Calculated properties

Compound  Space group  System  Functional  Remark  Result
rutile TiO2  P42/mnm  Al on Ti's site  DD-RSH-CAM  this method missed its lab check  maximum stable charge state, q_max 1 e; lowest charge state that is stable -1 e
cubic Sc2O3  No. 206  Bi incorporated on the Sc sublattice, on the 8a site with 6 O neighbours at a mean 2.12 Å  DFT-HSE06  a further charge may be stable  maximum stable charge state, q_max 2 e; lowest charge state that is stable -2 e
BiSbTe3  No. 10  Si interstitial, an ordered alloy  DD-RSH-CAM  a lower state may be missing; a further charge may be stable; a charge may not be stable; this method missed its lab check  maximum stable charge state, q_max 4 e
ZrSiO4  I41/amd  Pt on Si's site  r²SCAN with HSE06 band edges  -  maximum stable charge state, q_max 2 e; lowest charge state that is stable -4 e
ordered Sc0.125Al0.875N  No. 8  Ag incorporated on the Al sublattice, an ordered alloy, on the 2a site with 4 N neighbours at a mean 1.91 Å  DD-RSH-CAM  the carriers may be the host's own; a charge may not be stable; a further charge may be stable  maximum stable charge state, q_max 4 e
ordered In0.25Al0.75As  No. 215  Pt incorporated on the In sublattice, an ordered alloy  DFT-HSE06  -  maximum stable charge state, q_max 1 e
ordered AlSb0.125As0.875  No. 216  S incorporated on the Sb sublattice, an ordered alloy  DD-RSH-CAM  this method missed its lab check  maximum stable charge state, q_max 1 e; lowest charge state that is stable 0.00 e
zircon-type HfSiO4  -  Au incorporated on the Hf sublattice  r²SCAN with HSE06 band edges  a charge may not be stable; the carriers may be the host's own  maximum stable charge state, q_max 3 e
zinc-blende CdTe  No. 216  Sb incorporated on the Te sublattice  DFT-HSE06  a further charge may be stable; not checked against measurements  maximum stable charge state, q_max 0.00 e; lowest charge state that is stable -1 e
ordered Hf0.5Zr0.5O2  No. 2  Ag interstitial, an ordered alloy  DD-RSH-CAM  a further charge may be stable; a lower state may be missing; the carriers may be the host's own; this method missed its lab check  maximum stable charge state, q_max 3 e; lowest charge state that is stable -1 e
Mg3CdTe4  P-43m  interstitial N, an ordered alloy  DFT-HSE06  a lower state may be missing; a charge may not be stable; this method missed its lab check  maximum stable charge state, q_max 2 e; lowest charge state that is stable -3 e
WO3  No. 14  Mn incorporated on the W sublattice  DFT-HSE06  this method missed its lab check  maximum stable charge state, q_max 1 e
ordered Mg0.25Zn0.75Se  No. 215  Er incorporated on the Mg sublattice, an ordered alloy  DFT-HSE06  this method missed its lab check  maximum stable charge state, q_max 1 e; lowest charge state that is stable 0.00 e
orthorhombic Sb2Se3  No. 62  N incorporated on the Se sublattice, on the 4c site with 3 Sb neighbours at a mean 2.87 Å  r²SCAN+rVV10 with HSE06 band edges  a charge may not be stable; a further charge may be stable; this method missed its lab check  maximum stable charge state, q_max 4 e
Zn2SnO4  P4122  In on Sn's site  DFT-HSE06  a further charge may be stable; not checked against measurements  maximum stable charge state, q_max 1 e; lowest charge state that is stable -1 e
ordered Ga0.75Al0.25P  No. 215  Ti incorporated on the Al sublattice, an ordered alloy  DD-RSH-CAM  this method missed its lab check  maximum stable charge state, q_max 1 e; lowest charge state that is stable -1 e